[LC-ωPBE-D3(BJ)/SMD//B3LYP-D4 with no outer waters] aqueous conversion of [MoO2Cl(OH)(H2O)2] (distorted octahedral, singlet) to [MoO2Cl(OH)] (tetrahedral, singlet), balanced with H2O(l) (remark: not checked against measurements): standard Gibbs energy change at 25 °C = 2.4 kJ/mol
[LC-ωPBE-D3(BJ)/SMD//B3LYP-D4 with no outer waters] aqueous conversion of [CrO2(O2)(H2O)] (roughly trigonal bipyramidal, singlet, ligand bound by 2 O) to [CrO2(O2)(H2O)2] (trigonal prismatic, singlet, ligand bound by 2 O), balanced by liquid water; ligand, in any protonation state: peroxide (remark: not checked against measurements): standard Gibbs energy change at 25 °C = 42.4 kJ/mol